Simulation summary

Q: What does r2SCAN molecular dynamics give for one impact of a neutral 25 eV F atom on single MoS2 sheet (incident along the normal, aimed at a point 0.1 Å from the highest Mo atom, on a line that passes 1.77 Å from S at the top and 1.80 Å from S at the top, slab at 0 K) (remark: not checked against measurements; one trajectory, not a mean)?
A: The kinetic energy of the reflected F is 6.64 eV, the share of its energy that the reflected F keeps is 26.6 %, the exit angle of the reflected F (from the normal) is 18 degrees and the scattering angle of the reflected F (from its incident direction) is 162 degrees.